DFT results

Task: estimate the r2SCAN meta-GGA result for cubic HfFeCo$_4$ in F$\bar{4}$3m.
Answer: E$_f$ -0.19 eV per atom